Simulation summary

compound; symmetry; functional; remark; E_f [eV/atom]; experiment
Ga4Ni3CoGe4; I-42m, No. 121; r²SCAN; -; -0.18; -
BSiAsN4; R3, No. 146; HSE; doubtful; -0.46; -
ordered Cd0.5Hg0.5Sn0.5Si0.5Bi2; I-4, No. 82; LDA; doubtful: it includes the strain energy of another functional's geometry; 0.20; -
Pd3NiSi8; Pm-3m, No. 221; GGA-PBEsol; -; -0.32; -
IrPTe; P213, No. 198; GGA-PBEsol; -; -0.55; -
GaPdMg5; P4/mmm, No. 123; PET-MAD-S 1.6 (machine-learned potential); -; -0.27; -
Ga2Te5; I4/m; r2SCAN+D4; -; -0.29; -
Y6SbAs3Se2; C2, No. 5; r2SCAN+SOC; -; -1.88; -
ordered SnS1.75Te0.25; Pm, No. 6; LDA; doubtful: it includes the strain energy of another functional's geometry; -0.44; -
CuPt3; P63/mmc, No. 194; r²SCAN; -; -0.08; -
ordered Cd0.5Zn0.5SnO3; R3, No. 146; BEEF-vdW; -; -1.50; -
PtSiS; Pca21, No. 29; PET-MAD-S 1.6 (machine-learned potential); -; -0.84; -
In2O3; Pnma; rev-vdW-DF2; doubtful: it includes the strain energy of another functional's geometry; -1.54; In2O3 (bixbyite, Ia-3): formation enthalpy = -926 kJ/mol
AlZr2Zn3Ir6; Immm, No. 71; PET-OMat-S (machine-learned potential); -; -0.65; -
Ti4C2SbTe; P-6m2, No. 187; r²SCAN; -; -0.83; -
Sc2Si; P63/mmc, No. 194; HSE; -; -0.58; -